Within r²SCAN, Hg$_3$MgSeTe$_3$ [R3m] (+0.8% biaxial strain in the (0001) plane) is found to have a cell length a of 4.609 angstrom, a c-axis length of 44.19 angstrom, a ρ$_{calc}$ of 6.667 g/cm3, a mean nearest-neighbour (NN) spacing of 2.773 angstrom, a smallest first-neighbour distance of mercury of 2.679 angstrom and a distance from mercury to the furthest atom in its first coordination sphere of 2.856 angstrom.
Within LAK, FeNiF6 [R-3] is found to have a net magnetization of 0.2 μB per atom.